Calculated properties

Task: estimate the PET-OMat-S (machine-learned potential) result for the (0 0 1) face of Fe4B3 (C2/c, No. 15) (11.2 Å film).
Answer: specific surface energy 3.36 J m-2

Q: What does MACE-MPA-0 (machine-learned potential) give for Be10ZnCdO12 (P1)?
A: The arithmetic mean of the Voigt and Reuss shear moduli is 90.18 GPa, the Hill Young's modulus E_H is 230.3 GPa, the max. Γ phonon freq. (computed cell) is 949.2 cm-1 and the energy of mixing ΔE_mix (reference states: Be5ZnO6 and Be5CdO6, both in space group Cm) is 6.332 meV atom⁻¹.

Task: estimate the GGA-PBE result for the (11-20) surface of ZrSiC2 (R3m) (9.9 Å film).
Answer: valence band maximum below the vacuum level 3.60 eV

Q: What does PET-OMat-S (machine-learned potential) give for Fe3Mn3HfSi4Ge2 (P1, No. 1) (remark: not the ground state)?
A: The formation energy from the elements is -0.42 eV/atom.

Q: What does WC give for the (11-20) face of ordered Ga0.75Al0.25As (P3m1, No. 156) (10.0 Å film) (remark: doubtful: it includes the strain energy of another functional's geometry)?
A: The specific surface energy is 0.64 J m-2.

Q: What does r²SCAN give for Ga2NAs (R3m, No. 160)?
A: The average DOS within approximately ±0.2 eV of the Fermi level is 0.113 states/eV per atom.

Q: What does GGA-PBE give for the (11-20) face of ZnMgSSe (P3m1, No. 156) (10.1 Å film)?
A: The conduction band minimum below the vacuum level is 3.57 eV.

Task: estimate the GGA-PBEsol result for Mg substituting for Zn (4-fold site) in Co3Zn2O8 (P63mc) (1 in 4).
Answer: net spin magnetisation per cell 6 μB and largest atomic spin magnetic moment 0.637 μB

Task: estimate the RPBE result for the neutral Ge_{Hf} defect in HfGeO4 (Cmmm, No. 65) (under -0.8% of biaxial strain in the (010) plane (on the ordered crystal's own axes), 24-atom cell, from the pure elements) (remark: doubtful: it includes the strain energy of another functional's geometry).
Answer: energy of formation 5.58 eV

Task: estimate the GGA-PBEsol result for the neutral F_{i} defect in cuprite Cu2O (24-atom cell).
Answer: largest atomic shift in the host crystal 0.425 Å

Q: What does GGA-PBEsol give for PbMg2BaSb (Pmm2, No. 25)?
A: The average DOS within approximately ±0.4 eV of the Fermi level is 0.217 states/eV per atom.

Task: estimate the r2SCAN+D4 result for Al substituting for Au in Au (Fm-3m) (1 in 27) (remark: doubtful: it includes the strain energy of another functional's geometry).
Answer: substitution energy E_sub -1.10 eV

Task: estimate the GGA-PBE result for ZrTiC2 (P4/mmm).
Answer: cell volume per atom 11.7 Å³ per atom

Task: estimate the GGA-PBE result for ScIn3O6 (R3).
Answer: electron effective mass m* 0.26 mₑ

Q: What does DFT-LDA give for a two-dimensional (2D) nanosheet of ScSbSe2Te (remark: doubtful)?
A: The conduction band minimum below the vacuum level is 4.13 eV.

Task: estimate the PBE+D3(BJ) result for the (11-20) surface of AgAl (R-3m) (5.8 Å film).
Answer: vacuum work function 4.00 eV